Calculated properties

compound; symmetry; case; theory; remark; minimum optical phonon frequency ω_min at the Γ point (imaginary modes negative) [cm-1]
Ir2PdSi2; P-3m1, #164; -; hybrid DFT (HSE06); -; 121.0
Al6Ru2AgCo6; Fmmm, #69; -; PET-OMat-S (machine-learned potential); -; 103.7
α-cristobalite silicon dioxide; P4_12_12, #92; -; rigid-ion Morse (force field); -; 100.1
Al6WNb; Cmmm, #65; -; PET-OMAD-S (machine-learned potential); -; -58.58
SnZn2SeTe2; P3m1; -; PET-OMat-S (machine-learned potential); -; 15.47
Ru2MnY2; Immm, #71; -; MACE-MPA-0 (machine-learned potential); -; 79.99
ZnAlSbS; R3m; -; PET-OMat-S (machine-learned potential); -; 52.29
C28H20F4N6; P2_1/m, #11; external pressure of 1.5 GPa; PET-OMAD-S+D3(BJ) (machine-learned potential); -; 12.81
Ba3Pb2Si2; Immm; -; PET-OMat-S (machine-learned potential); -; -39.62
MgK2GeS4; I-42m, #121; -; PET-MAD-S 1.6 (machine-learned potential); -; 84.25
CaAgAs2; P4/nmm; -; DFT-PBEsol; -; -214.9
SrSi6; P4/mmm, #123; -; PET-OMat-S (machine-learned potential); doubtful: it relaxed to a cell whose proportions differ from the given one's by over 8%; -173.9